crystal	functional	remark	result
Ti5Te4 (100) (I4/m)/Sc4C3 (110) (I-43d) interface	r2SCAN+rVV10	this method failed a lab check: work of separation	ideal work of separation 1.37 J/m2
two-layer Mg3Si2O5(OH)4 (bulk space group 185)	r2SCAN+rVV10	-	W_sep 0.223 J/m2; interfacial shear stiffness 6.8 GPa/nm
P3121 GaPO4(10-10) on P63/mmc BaNiO3(10-10)	r2SCAN+rVV10	-	ideal work of separation 0.82 J/m2; interfacial dipole shift 2.32 eV
P21/m ZrTe3(001) on I-42d SiO2(100)	r2SCAN+rVV10	this method failed a lab check: work of separation	ideal work of separation 0.18 J/m2
MgSiAs2 (001) (I-42d)/AlAs (100) (F-43m) interface, lattice match 2	r2SCAN+rVV10	-	work of separation W_sep 2.39 J/m2
LiAlO2 (100) covered by Rh (001)	r2SCAN+rVV10	this method failed a lab check: a work of adhesion's change between two substrates	ideal work of separation 1.05 J/m2; work of adhesion Wad (at most 2γ_metal) 1.05 J/m2
InBO3 (10-14) (R-3c)/SiO2 (001) (P4_12_12) interface	r2SCAN+rVV10	-	ideal work of separation 1.19 J/m2
Ag (111) (Fm-3m)/SiO2 (101) (I-42d) interface	r2SCAN+rVV10	this method failed a lab check: work of separation	ideal work of separation 0.45 J/m2
Cmcm Hf3AlN(010) on I41md NbAs(001)	r2SCAN+rVV10	the work of separation and contact potential missed their lab checks	ideal work of separation 3.35 J/m2; work function difference (Hf3AlN minus NbAs) -0.24 eV
Nb21S8 (110) (I4/m)/LiI (100) (Fm-3m) interface	r2SCAN+rVV10	this method failed a lab check: work of separation	ideal work of separation 0.66 J/m2
TaAs (001) (I4_1md)/RuGe (100) (P2_13) interface	r2SCAN+rVV10	this method failed a lab check: work of separation	ideal work of separation 2.57 J/m2
LiTaO3 (11-20) (R3c)/CaCd2Sb2 (10-11) (P-3m1) interface	r2SCAN+rVV10	-	ideal work of separation 0.77 J/m2; interfacial dipole shift -0.38 eV